According to detailed balance with unit sticking on rev-vdW-DF2, AlBr2I adsorbed on Al-terminated Al3Ta(110) (remark: this method missed its lab check on binding energies) has a log10 of the desorption rate constant in s⁻¹ (200 °C) of -8.7, a log10 of the desorption rate constant in s⁻¹ (300 °C) of -4.2 and a log10 of the desorption rate constant in s⁻¹ (400 °C) of -1.1.
According to detailed balance with unit sticking on r2SCAN+rVV10//rev-vdW-DF2, the C6H6 adsorbate on Co(0001) (remark: the same calculation in rev-vdW-DF2 missed its lab check on binding energies) has a log10 of the desorption rate constant in s⁻¹ (200 °C) of -1.0, a log10 of the desorption rate constant in s⁻¹ (300 °C) of 1.9 and a log10 of the desorption rate constant in s⁻¹ (400 °C) of 4.0.
At the HSE06 on r2SCAN geometries level, an O atom (bonded to 3 In; 3.90 Å from the defect) at interstitial H (charge -1; as H on metal; nearest metals In at 1.9 Å, In at 1.9 Å, In at 2.4 Å, Zn at 2.7 Å and In at 3.0 Å) in a-In–Ga–Zn–O with cation ratio In:Ga:Zn = 10:1:1 (remark: such values missed their lab check; a learned potential made the glass; usually not the lowest form at this charge; the sign means little, as η is near 1) shows a quadrupole coupling C_Q of ¹⁷O of 2.81 MHz.
At the PBE0-D3(BJ)//ωB97X-D3(BJ) level, gaseous NbI3⁻ (quartet, anion of: niobium triiodide) (remark: the doublet is spin-contaminated, so the true gap may differ much) shows an electronic energy of the doublet relative to the quartet of 0.59 eV.
According to r²SCAN, an O atom (bonded to 2 In, 1 Ga and 1 Zn; 3.47 Å from the defect) at an O vacancy holding two H (charge +2; as one H on metal and a hydroxyl; the missing O was bonded to 1 In and 3 Zn; nearest metals Zn at 1.7 Å, Zn at 2.2 Å, Zn at 2.2 Å, In at 2.5 Å and Zn at 3.0 Å) in amorphous In-Ga-Zn oxide (In:Ga:Zn = 2:1:3) (remark: not checked against measurements; a learned potential made the glass; without the cell's charged background, about 0.2 eV higher per unit of positive charge; with the core hole its sign may differ) has an initial-state O 1s binding-energy shift (relative to its element's mean in the defect-free film) of -0.11 eV and an initial-state O 1s binding-energy shift (relative to the same atom without the defect) of -0.27 eV.
At the r²SCAN level, Al_i in cubic PdAl in P213 (remark: another form has nearly the same energy) shows a relaxation volume (216-site supercell) of 22.5 Å³ and a distance from the defect atom to the nearest Al atom of 2.37 Å.
According to PBEsol ΔSCF on r2SCAN+rVV10 geometries, a surface Hf atom (bonded to 6 O, and to N of the adsorbate; 1.0 Å below the adsorbate-free surface's top heavy atom) beside the adsorbed product of the step O-H* + Sn(NMe2)4 → O-Sn(NMe2)3* + HNMe2 on (001)-oriented monoclinic HfO2 after surface hydroxylation (7.6 × 10¹⁴ OH/cm² in bridging sites) (areal coverage of 0.95 per square nanometer) (remark: its lab check passed, but had no case like this; the product may have lower forms; less sure for a transition metal in a compound) has a core-level Hf 4f7/2 binding-energy shift (relative to the substrate's own line) of -0.06 eV.
According to optB88-vdW//rev-vdW-DF2, the N(CH3)2-covered Si-terminated TiSi(210) surface (cell axes b < c < a) (in-plane cell area 0.97 nm²) (remark: not checked against measurements; the surface itself rearranges; a forced packing, past saturation) has a mean formation energy per adsorbate (7.2 per nm², against CH4(g), NH3(g) and H2(g)) of 2.21 eV.
At the PBE0-D3(BJ) on r2SCAN+rVV10 geometries level, the reaction Si-H + HBr → Si-Br + H2 of one molecule with one Si-H bond in Si44N62H26 model of a-SiN:H with 20% hydrogen content (cleavage of one 1.48 Å bond chosen for a low-lying transition state, the Si under attack having one H neighbor at 1.48 Å and three N at 1.74, 1.75 and 1.78 Å, the leaving H bonded to 1 Si) (remark: barely checked against measurements; the glass is a bond-switching model; probably about 0.2 eV too low, to judge by coupled cluster on molecules) shows a transition-state energy (relative to the free gas and the empty glass) of 0.72 eV and an activation barrier (from the molecule's lowest state beside the bond) of 1.51 eV.
At the transition-state theory on r2SCAN+rVV10 level, the reaction [C4H7O]* + MoCl5 → Cl* + [C4H7O]MoCl4* at a full inhibitor layer of butanal (bound by butanal → C4H7O* + ½ H2; 5.6 per nm²) on bare TiN(100) (1.78 nm² cell, gas at 10 Pa) (remark: not checked against measurements; each molecule is taken to wait as the bound ion; from a constrained structure, not a true saddle; other bonds change too; the top may be a constrained point on the way into the layer; with estimated vibrations) shows a log10 of the reverse rate constant in s⁻¹ (400 °C) of -6.0.
According to r2SCAN+rVV10, the band of the symmetric C-H stretch of CH3 bonded to N (3 modes per cell) at the reacting site after the step O-H* + Hf(NEtMe)4 → O-Hf(NEtMe)3* + HNEtMe on α-cristobalite SiO2(101) surface with 4.9 single silanol groups per nm² (in-plane cell area of 1.6 nm²) (remark: such values missed their lab check in r2SCAN+rVV10; the product may have lower forms) has a harmonic wavenumber (intensity-weighted mean) of 2928 cm-1, an anharmonic wavenumber (Morse estimate) of 2797 cm-1 and a harmonic wavenumber with D in place of H of 2106 cm-1.
According to vdW-DF2, ZrCl4 adsorbate on a clean NiAl(110) substrate (molecular adsorbate, areal density 1.08 nm⁻²) (remark: the same calculation in r2SCAN+rVV10 missed its lab check) has an adsorption energy (negative if bound) of -0.74 eV.
According to r2SCAN ΔSCF on r2SCAN+rVV10 geometries, an N atom (bonded to 3 C, and to Si of the surface) of intact adsorbed NMe3 on bare CoSi2(111), ending in a Si-Co-Si trilayer (coverage 0.91 per nm²) (remark: not checked against measurements) has a core-level N 1s binding-energy shift (relative to N bonded to 3 C in gaseous NMe3, after adding the adsorbate-free surface's work function) of 1.14 eV, an initial-state part of the N 1s shift (relative to N bonded to 3 C in gaseous NMe3, after adding the adsorbate-free surface's work function) of 3.93 eV and a final-state (screening) part of the N 1s shift (relative to N bonded to 3 C in gaseous NMe3, after adding the adsorbate-free surface's work function) of -2.79 eV.
According to one-shot HSE06 on r2SCAN+rVV10 orbitals and geometries, a free-standing (100) film of 6 cation layers cut from polar orthorhombic (Pca21) HfO2 (polar axis c, 1×2 cell, bare, doped with 1 Ti for Hf per 51 Å² cell, dopants in the middle layers) (remark: not checked against measurements; the doped film is only metastable; the k-mesh can miss a band edge) has an ionisation energy (face with the higher vacuum level) of 8.43 eV, an ionisation energy (face with the lower vacuum level) of 8.33 eV, an electron affinity (face with the higher vacuum level) of 3.63 eV, an electron affinity (face with the lower vacuum level) of 3.53 eV and a calculated band gap (counting any surface states) of 4.8 eV.
According to HSE06 (partly with r2SCAN force constants) + T-matrix and Boltzmann transport, Na_In in zincblende indium phosphide in F-43m (-2 charge state, excluding phonon scattering by free carriers) (remark: the same calculation in r2SCAN missed its lab check on dopants that give free carriers; the defect's scattering is probably a little low) has a lattice thermal conductivity at 300 K (1e17 defects/cm³) of 71.1 W/(m K), a lattice thermal conductivity at 300 K (1e18 defects/cm³) of 65.9 W/(m K), a lattice thermal conductivity at 300 K (1e19 defects/cm³) of 45.1 W/(m K), a lattice thermal conductivity at 300 K (1e20 defects/cm³) of 21.2 W/(m K) and a lattice thermal conductivity at 300 K (1e21 defects/cm³) of 8.06 W/(m K).
At the r2SCAN+rVV10 level, a C atom (bonded to H, N and C; one of 2 alike) of intact adsorbed pyridine on bare Si(100) p(2×2) surface with tilted dimers (areal coverage of 0.85 per square nanometer) shows a bond length C-H of 1.08 Å, a bond length C-N of 1.35 Å, a bond length C-C of 1.38 Å and a height above the adsorbate-free surface's top heavy atom of 2.2 Å.